compound  case  functional  remark  shortest Cr-C distance (center to ligand) [Å]  longest Cr-C distance (center to ligand) [Å]  C-Cr-C angle [degrees]  C-Cr-C6H6 angle [degrees]
gaseous Cr(C6H6)(CO)2  name: (benzene)dicarbonylchromium  ωB97X-D3(BJ)  a ground state's spin is unsure  1.898  2.215  98  131